Computed values

Crystal, Symmetry, Functional, Result
Fe5Al4, I4/mmm, DFT-r2SCAN, bulk modulus 137 GPa
Ba2AgSb3, Fmmm, r2SCAN+rVV10, L* 72; CIELAB a* 1; CIE b* -1; colour coordinate C* (CIELAB) 1